Compound  Symmetry  System  Functional  Remark  Result
clean Cu2O(111)  -  Cl atom (bonded to Cu of the surface) of reacted SiH2Cl2 (split into ClH2Si (on Cu and O) and Cl (on Cu)), adsorption density 0.81 nm⁻²  HSE06 ΔSCF on r2SCAN+rVV10 geometries  not checked against measurements; another termination may be more stable; the surface is metastable, as it has a lower form; includes a rearrangement of the slab; other products may be lower  core-level Cl 2p3/2 binding-energy shift (relative to Cl bonded to Si in gaseous SiH2Cl2) -3.10 eV
InAl3As4  P-43m  platinum atom occupying an indium lattice site (PtIn), alloy with an ordered atomic arrangement  r2SCAN  -  Bader charge of the Pt atom (defect charge +2) -0.28 e; Bader charge of the Pt atom (defect charge -2) -0.46 e; Bader charge of the Pt atom (defect charge -3) -0.93 e